Calculated properties

Mn2B (I4/mcm) / LDA / near-Fermi-level density of states (DOS, window half-width ≈ 0.2 eV) 0.821 states/eV per atom
AlInPt4Y2 (P-3m1), (10-10) surface plane, 7.7 Å film / HSE06 (remark: doubtful) / near-Fermi-level density of states (DOS, window half-width ≈ 0.2 eV) 0.381 states/eV per atom
SnIr2SrSb (P4/nmm), (100) surface plane, 6.6 Å film / HSE06 / near-Fermi-level density of states (DOS, window half-width ≈ 0.2 eV) 0.423 states/eV per atom
ScHfP2 (I41/amd), (110) surface, 5.5 Å film / LDA / near-Fermi-level density of states (DOS, window half-width ≈ 0.2 eV) 0.463 states/eV per atom
L12 Pt3Mn (Pm-3m), (311) surface plane, 4.7 Å film / HSE06 / near-Fermi-level density of states (DOS, window half-width ≈ 0.2 eV) 0.443 states/eV per atom / spin polarization around the Fermi energy -4.57 %
ZnCoRuTa (F-43m), (110) surface plane, 8.5 Å film / r²SCAN / near-Fermi-level density of states (DOS, window half-width ≈ 0.2 eV) 0.619 states/eV per atom
Y5Te (P4/mmm), (110) surface, 13.4 Å film / HISS / near-Fermi-level density of states (DOS, window half-width ≈ 0.2 eV) 1.093 states/eV per atom
Hf2Co2In, (100) film, about 7 Å thick (on the ordered crystal's own axes), with Mn for the outermost Co / HSEsol / near-Fermi-level density of states (DOS, window half-width ≈ 0.2 eV) 0.433 states/eV per atom / spin polarization around the Fermi energy 36.17 % / largest local spin magnetic moment μ_spin 4.220 Bohr magnetons
SrMg2Ag4 (I4/mmm) / r²SCAN (remark: doubtful) / near-Fermi-level density of states (DOS, window half-width ≈ 0.2 eV) 0.326 states/eV per atom
LaSb2 (P4/nmm), (100) surface, 13.6 Å film / PBEsol / near-Fermi-level density of states (DOS, window half-width ≈ 0.2 eV) 0.477 states/eV per atom
RbK2PtO4 (I-4m2), (100) surface, 6.3 Å film / PBEsol / near-Fermi-level density of states (DOS, window half-width ≈ 0.2 eV) 1.556 states/eV per atom
MoIr3Al2 (P4/mmm), (110) surface, 4.1 Å film / LDA (remark: doubtful) / near-Fermi-level density of states (DOS, window half-width ≈ 0.2 eV) 0.994 states/eV per atom